PBEsol predicts that ScBeSi2 (I4/mmm) has a total magnetic moment per atom of 0.00 μB per atom.

r2SCAN predicts that TiNb2Re (F-43m) has an average volume per atom of 16.4 Å³/atom.